{"compound": "Rh (001)/Al2O3 (0001) (corundum structure)", "method": "r2SCAN+rVV10", "remark": "this method failed a lab check: a work of adhesion's change between two substrates", "work of separation W_sep [J m⁻²]": 1.41, "work of adhesion (limited to the metal's work of cohesion) [J m⁻²]": 1.41, "equilibrium contact angle [°]": 123}
{"compound": "BaSiF6 (11-20) (R-3m) with a Rb2O (111) (Fm-3m) overlayer", "method": "r2SCAN+rVV10", "work of separation W_sep [J m⁻²]": 0.470, "shortest interatomic distance across the interface [angstrom]": 2.36, "interface dipole potential step ΔV [eV]": -2.56}
{"compound": "Zr (0001) (P63/mmc) with a ZrN (100) (Fm-3m) overlayer", "method": "r2SCAN+rVV10", "work of separation W_sep [J m⁻²]": 2.95, "shortest interatomic distance across the interface [angstrom]": 2.32, "contact potential difference Φ(ZrN) − Φ(Zr) [eV]": -2.25}
{"compound": "SrZnF4 (001) (I41/a) with a CdF2 (110) (Fm-3m) overlayer", "method": "r2SCAN+rVV10", "work of separation W_sep [J m⁻²]": 0.905, "shortest interatomic distance across the interface [angstrom]": 2.25, "interface dipole potential step ΔV [eV]": -0.486}
{"compound": "InGaN2 (010) (Pmc21) [wurtzite (10-10)] with an AlN (11-20) (P63mc) overlayer", "method": "r2SCAN+rVV10", "work of separation W_sep [J m⁻²]": 2.01, "shortest interatomic distance across the interface [angstrom]": 1.57, "interface dipole potential step ΔV [eV]": -0.413}
{"compound": "Ca2SnO4 (101) (Pbam) with a RbCl (110) (Fm-3m) overlayer", "method": "r2SCAN+rVV10", "work of separation W_sep [J m⁻²]": 0.647, "shortest interatomic distance across the interface [angstrom]": 2.67, "interface dipole potential step ΔV [eV]": -0.109}
{"compound": "Rh(001) on La2SiO5(100) (X1 oxyorthosilicate structure)", "method": "r2SCAN+rVV10", "remark": "this method failed a lab check: a work of adhesion's change between two substrates", "work of separation W_sep [J m⁻²]": 1.52, "work of adhesion (limited to the metal's work of cohesion) [J m⁻²]": 1.52, "equilibrium contact angle [°]": 120}
{"compound": "R3m InGaZnO4(11-20) on Fm-3m PbSe(111)", "method": "r2SCAN+rVV10", "work of separation W_sep [J m⁻²]": 0.547, "shortest interatomic distance across the interface [angstrom]": 2.31, "interface dipole potential step ΔV [eV]": 0.647}
{"compound": "AgGaSe2 (101) (I-42d) with an InP (110) (F-43m) overlayer", "method": "r2SCAN+rVV10", "work of separation W_sep [J m⁻²]": 0.644, "shortest interatomic distance across the interface [angstrom]": 2.30, "interface dipole potential step ΔV [eV]": -0.326}
{"compound": "VH2 (111) (Fm-3m) with an Au (111) (Fm-3m) overlayer", "method": "r2SCAN+rVV10", "work of separation W_sep [J m⁻²]": 2.23, "shortest interatomic distance across the interface [angstrom]": 2.49, "contact potential difference Φ(Au) − Φ(VH2) [eV]": 0.624}
{"compound": "UO3 (100) (Pm-3m) with a PbS (100) (Fm-3m) overlayer", "method": "r2SCAN+rVV10", "work of separation W_sep [J m⁻²]": 0.352, "shortest interatomic distance across the interface [angstrom]": 2.79, "interface dipole potential step ΔV [eV]": -0.973}
{"compound": "Bi2Al4O9 (100) (Pbam) with a SrSnO3 (001) (Pnma) overlayer", "method": "r2SCAN+rVV10", "work of separation W_sep [J m⁻²]": 0.651, "shortest interatomic distance across the interface [angstrom]": 1.86, "interface dipole potential step ΔV [eV]": 1.31}
{"compound": "V (110)/TiO2 (101) (anatase structure)", "method": "r2SCAN+rVV10", "remark": "this method failed a lab check: a work of adhesion's change between two substrates", "work of separation W_sep [J m⁻²]": 2.68, "work of adhesion (limited to the metal's work of cohesion) [J m⁻²]": 2.68, "equilibrium contact angle [°]": 94.8}
{"compound": "Y3TaO7 (100) (C2221) with a Si (110) (Fd-3m) overlayer, lattice match 3", "method": "r2SCAN+rVV10", "work of separation W_sep [J m⁻²]": 1.61, "shortest interatomic distance across the interface [angstrom]": 1.67, "interface dipole potential step ΔV [eV]": 2.61}
{"compound": "Cu2SnS3 (010) (Cc) with an YRh2 (110) (Fd-3m) overlayer", "method": "r2SCAN+rVV10", "remark": "this method failed a lab check: work of separation", "work of separation W_sep [J m⁻²]": 2.68}
{"compound": "Fm-3m CaF2(111) on Pnma Ca3SiO(110), fit 3", "method": "r2SCAN+rVV10", "work of separation W_sep [J m⁻²]": 0.627, "shortest interatomic distance across the interface [angstrom]": 2.36, "interface dipole potential step ΔV [eV]": -0.699}
{"compound": "CdO (100) (Fm-3m) with a NaF (100) (Fm-3m) overlayer, lattice match 2", "method": "r2SCAN+rVV10", "work of separation W_sep [J m⁻²]": 0.388, "shortest interatomic distance across the interface [angstrom]": 2.67, "interface dipole potential step ΔV [eV]": -0.385}
{"compound": "BiGaO3 (001) (Pcca) with a TcP3 (100) (Pnma) overlayer", "method": "r2SCAN+rVV10", "work of separation W_sep [J m⁻²]": 1.39, "shortest interatomic distance across the interface [angstrom]": 1.56, "interface dipole potential step ΔV [eV]": 0.205}
{"compound": "SiB3 (100) (Imma) with a TiO2 (110) (P42/mnm) overlayer", "method": "r2SCAN+rVV10", "work of separation W_sep [J m⁻²]": 2.83, "shortest interatomic distance across the interface [angstrom]": 1.43, "interface dipole potential step ΔV [eV]": -0.565}
{"compound": "TiO2 (100) (P42/mnm) with an InPS4 (100) (I-4) overlayer", "method": "r2SCAN+rVV10", "work of separation W_sep [J m⁻²]": 0.380, "shortest interatomic distance across the interface [angstrom]": 2.14, "interface dipole potential step ΔV [eV]": -0.306}
{"compound": "P63/mmc Pr(0001) on Fm-3m PtIn2(111)", "method": "r2SCAN+rVV10", "work of separation W_sep [J m⁻²]": 2.24, "shortest interatomic distance across the interface [angstrom]": 2.98, "contact potential difference Φ(Pr) − Φ(PtIn2) [eV]": -1.04}
{"compound": "Bi2MoO6 (100) (Pca21) with a GaN (11-20) (P63mc) overlayer", "method": "r2SCAN+rVV10", "work of separation W_sep [J m⁻²]": 1.95, "shortest interatomic distance across the interface [angstrom]": 1.87, "interface dipole potential step ΔV [eV]": -0.641}
{"compound": "PbTe (110) (Fm-3m) with a NbRh3 (110) (Pm-3m) overlayer", "method": "r2SCAN+rVV10", "remark": "this method failed a lab check: work of separation", "work of separation W_sep [J m⁻²]": 2.32}
{"compound": "PbSb2O6 (11-20) (P-31m) with a MgI2 (0001) (P-3m1) overlayer, lattice match 3", "method": "r2SCAN+rVV10", "work of separation W_sep [J m⁻²]": 0.223, "shortest interatomic distance across the interface [angstrom]": 3.15, "interface dipole potential step ΔV [eV]": -0.238}
{"compound": "GaP (111)B (F-43m) with an Al (111) (Fm-3m) overlayer, lattice match 2", "method": "r2SCAN+rVV10", "remark": "this method failed a lab check: work of separation", "work of separation W_sep [J m⁻²]": 1.28}
{"compound": "P63/mmc LiO(10-10) on Fm-3m LaP(100)", "method": "r2SCAN+rVV10", "work of separation W_sep [J m⁻²]": 0.422, "shortest interatomic distance across the interface [angstrom]": 2.62, "interface dipole potential step ΔV [eV]": -1.51}
{"compound": "TaBO4 (100) (I41/amd) with a Ba4Ta2O9 (10-10) (P63/m) overlayer, lattice match 2", "method": "r2SCAN+rVV10", "work of separation W_sep [J m⁻²]": 0.647, "shortest interatomic distance across the interface [angstrom]": 1.93, "interface dipole potential step ΔV [eV]": -3.18}
{"compound": "R-3m CuGaO2(01-12) on P-4m2 AlInAs2(001) [zincblende (100)]", "method": "r2SCAN+rVV10", "work of separation W_sep [J m⁻²]": 0.743, "shortest interatomic distance across the interface [angstrom]": 2.20, "interface dipole potential step ΔV [eV]": 0.130}
{"compound": "SiGe (110) (F-43m) with a Ba2MgWO6 (110) (Fm-3m) overlayer", "method": "r2SCAN+rVV10", "work of separation W_sep [J m⁻²]": 1.38, "shortest interatomic distance across the interface [angstrom]": 1.73, "interface dipole potential step ΔV [eV]": -1.98}
{"compound": "PdS2 (001) (Pbca) with a KMgF3 (100) (Pm-3m) overlayer", "method": "r2SCAN+rVV10", "work of separation W_sep [J m⁻²]": 0.461, "shortest interatomic distance across the interface [angstrom]": 2.76, "interface dipole potential step ΔV [eV]": 0.213}
{"compound": "Y3TaO7 (100) (C2221) with an Ar (110) (Fm-3m) overlayer, lattice match 3", "method": "r2SCAN+rVV10", "work of separation W_sep [J m⁻²]": 0.185, "shortest interatomic distance across the interface [angstrom]": 3.12, "interface dipole potential step ΔV [eV]": -0.373}
{"compound": "MgGeP2 (110) (I-42d) with a NaF (100) (Fm-3m) overlayer", "method": "r2SCAN+rVV10", "work of separation W_sep [J m⁻²]": 0.409, "shortest interatomic distance across the interface [angstrom]": 1.94, "interface dipole potential step ΔV [eV]": -1.66}